Compound  Space group  System  Method  Remark  Initial-state ΔBE(Hf 4f) vs. defect-free crystal (single atom at r = 2.9 Å from defect center) [eV]  Initial-state ΔBE(Zr 3d) vs. defect-free crystal (single atom at r = 3.0 Å from defect center) [eV]  Initial-state ΔBE(Zr 3d) vs. defect-free crystal (single atom at r = 3.2 Å from defect center) [eV]  Initial-state ΔBE(Zr 3d) vs. defect-free crystal (single atom at r = 3.7 Å from defect center) [eV]
HfZrO4  Pc  N on O's site next to Sc on Hf's site, polar orthorhombic phase, Hf and Zr in alternate (001) planes, charge +2, on the O site with 2 Hf at 2.04 to 2.13 Å and 1 Zr at 2.17 Å  r2SCAN  such values missed their lab check, which had only other elements  0.21  0.35  0.42  0.49